Zr(CH3)2Cp adsorbed on Al-terminated D023-ZrAl3(110) / rev-vdW-DF2 / minimum bond length from adsorbed-species zirconium to surface aluminum 2.90 Å / minimum bond length from adsorbed-species carbon to surface aluminum 2.11 Å / longest intra-adsorbate Zr-C bond length 2.65 Å / longest C–C bond in the adsorbed species 1.43 Å